trigonal ZrP2O6F2 (P-3m1)
functional: DFT-HSE06
electronic part of the relative permittivity (εel): 2.61
index of refraction: 1.62
birefringence magnitude: 0.128
below-gap reflectance: 0.056
electronic contribution to the polarizability: 12.3 Å³ per formula unit